Computed values

intermetallic Pd3Au12In (P4/mmm), neutral Au monovacancy (site 4 of 5), periodic cell with 32 atoms / r2SCAN / density of states within about 0.4 eV of the Fermi level: 0.300 states/eV per atom
MgY2S3 (P-3m1) / PBEsol (remark: doubtful) / density of states within about 0.4 eV of the Fermi level: 0.244 states/eV per atom
Mo3SnS6Se2 (P3m1), Al substituting for Sn, 1 in 4 / BEEF-vdW / density of states within about 0.4 eV of the Fermi level: 0.107 states/eV per atom
V4InC2As (P-6m2), Cr substituting for V (site 2 of 2), 1 in 16 / PBEsol / density of states within about 0.4 eV of the Fermi level: 0.642 states/eV per atom
europium tantalum oxide (EuTa2O6) (P4/mmm), neutral Li in an interstitial position, periodic cell with 36 atoms / r2SCAN / density of states within about 0.4 eV of the Fermi level: 0.714 states/eV per atom / spin polarisation near the Fermi level: 80.96 % / net spin moment of the cell: 27.7 μB / largest spin moment on one atom: 6.769 μB
intermetallic Ta2W5 (R-3m) / r2SCAN+SOC / density of states within about 0.4 eV of the Fermi level: 0.393 states/eV per atom
ordered Fe3Sn0.5Si0.5 (P4/mmm), substitutional Ge on the Sn site, 1 of 4 replaced / PBEsol / density of states within about 0.4 eV of the Fermi level: 0.884 states/eV per atom / spin polarisation near the Fermi level: -7.06 % / net spin moment of the cell: 42.33 μB / largest spin moment on one atom: 2.646 μB
intermetallic PtIn5 (C2/m) / vdW-DF-C09 / density of states within about 0.4 eV of the Fermi level: 0.256 states/eV per atom
intermetallic V2MoFe (Fm-3m), substitutional Mn on the Fe site, 1 of 8 replaced / r2SCAN+rVV10 / density of states within about 0.4 eV of the Fermi level: 0.518 states/eV per atom
Pt3Cu5 (Cmmm), Li substituting for Cu (site 1 of 3), 1 in 20 / EV93 / density of states within about 0.4 eV of the Fermi level: 0.680 states/eV per atom
β-MoGe2 (I4/mmm), substitutional vanadium on the Mo site, 1 of 9 replaced / PBEsol / density of states within about 0.4 eV of the Fermi level: 0.297 states/eV per atom
Mo4AsP7 (P1) / TASK / density of states within about 0.4 eV of the Fermi level: 0.153 states/eV per atom
intermetallic BaZnAl3 (I4mm), substitutional Sn on the Al site (5-fold site), 1 of 15 replaced / r2SCAN / density of states within about 0.4 eV of the Fermi level: 0.316 states/eV per atom
intermetallic MnCo3Ga2 (Cmmm), neutral Co monovacancy (14-fold site), periodic cell with 24 atoms / r2SCAN / density of states within about 0.4 eV of the Fermi level: 0.595 states/eV per atom / spin polarisation near the Fermi level: -8.55 % / net spin moment of the cell: 23.12 μB / largest spin moment on one atom: 3.532 μB
intermetallic Sc5TiRu6 (Cmmm), neutral Ru monovacancy (next to 6 Ru, 6 Sc and 2 Ti), periodic cell with 36 atoms / PBEsol / density of states within about 0.4 eV of the Fermi level: 0.775 states/eV per atom
intermetallic IrRhCo2 (I-4m2), substitutional Ni on the Rh site, 1 of 9 replaced / r2SCAN / density of states within about 0.4 eV of the Fermi level: 1.090 states/eV per atom / spin polarisation near the Fermi level: -17.20 % / net spin moment of the cell: 41.05 μB / largest spin moment on one atom: 2.006 μB
intermetallic Sc2Pd2Pb (P4/mbm) / HSEsol+SOC / density of states within about 0.4 eV of the Fermi level: 0.387 states/eV per atom
Sr2Pt2Sb3As (Amm2) / r2SCAN / density of states within about 0.4 eV of the Fermi level: 0.346 states/eV per atom
intermetallic YSc4Pd5 (P4/mmm), substitutional Au on the Pd site (site 2 of 3), 1 of 20 replaced / PBEsol / density of states within about 0.4 eV of the Fermi level: 0.689 states/eV per atom
intermetallic Pt2Cu5Zn (Pbam), neutral Zn-on-Pt antisite defect, periodic cell with 32 atoms / PBEsol / density of states within about 0.4 eV of the Fermi level: 0.250 states/eV per atom
Ca4AgAu3Pb8 (I-42m) / r2SCAN+SOC / density of states within about 0.4 eV of the Fermi level: 0.444 states/eV per atom
theta-TaN, substitutional H on the N site, 5.56% H substitution / AM05 / density of states within about 0.4 eV of the Fermi level: 0.227 states/eV per atom
intermetallic Sr3Rh2Cu (R-3c), neutral Rh interstitial, periodic cell with 24 atoms / HSE12s / density of states within about 0.4 eV of the Fermi level: 0.456 states/eV per atom
intermetallic Mg4RhPd2Au (R-3m), neutral Au monovacancy, periodic cell with 32 atoms / HSE06 / density of states within about 0.4 eV of the Fermi level: 0.312 states/eV per atom